DFT results

crystal, space group, case, theory, remark, result
CuHgInTe3 (010), Cm, 8.9 Å film, HISS, -, E_vac − E_VBM 5.51 eV
InCu3O2 (110), Cmce, 11.4 Å film, GAM, -, CBM depth below vacuum 3.83 eV
Y2CoNi3Si2Ge2, I212121, -, PET-OMat-S (machine-learned potential), -, atomic volume 15.4 A^3/atom
La2Cu3Ga6, P31m, "neutral Ga vacancy (3-fold site), 33-atom cell, from the pure elements", r2SCAN+SOC, doubtful: it includes the strain energy of another functional's geometry, E_form 1.91 eV
ordered Ge0.25Si0.75, Pm, "As on the Ge site (next to 4 Si), 1 in 8", r²SCAN, -, calculated electronic gap between occupied and empty levels 0.000 eV
ordered Hf0.5Ti0.5Ge2 (010), Amm2, 7.4 Å film, AM05, -, work function 4.29 eV
Sc8P2TeSeS4, C2/m, -, GGA-PBEsol, -, mean density of states in a window of roughly ±0.4 eV centred on EF 0.453 states/eV per atom; ΔH_mix relative to Sc4PSeS2 (Imma) and Sc4PTeS2 (Imma) -13.86 meV per atom
BaAg5Ga2, Immm, "(010) surface, 11.3 Å film", WC, doubtful: it includes the strain energy of another functional's geometry, specific surface energy 0.97 J m-2
Ag5Cu4, P-3m1, -, r²SCAN, -, ΔEf 0.09 eV per atom
Hf2BTe, R-3m, "neutral vacancy on the B sublattice, 28-atom cell", r²SCAN, -, mean radial shift ⟨Δr⟩ of the defect's first neighbours (negative if inward) 0.097 Å; maximum host-atom displacement Δr_max 0.111 Å
L12 VCo3, -, "Pb on the Co site, 1 in 24", r²SCAN, -, mean density of states in a window of roughly ±0.4 eV centred on EF 0.817 states/eV per atom
Ba2TiNbO6, Fm-3m, "Pt on the Ti site, 1 in 4", r²SCAN, "doubtful: a missing or small moment may come from starting with too little spin, or none", energy of substitution 8.09 eV